Task: estimate the rev-vdW-DF2 result for the band of the O-H stretch of hydrogen-bonded OH bonded to Si (the higher in wavenumber of 2 such; one mode per cell) at the reacting site after the step O-H* + Si(nPr)(OMe)3 → O-Si(OMe)3* + C3H8 on a-SiO2 with 4.1 surface OH sites per nm² (slab model with a cell area of 1.5 nm²) (remark: one small patch, and a learned potential made the glass; the product may have lower forms).
Answer: ⟨d⟩ of the stretching bonds 0.992 Å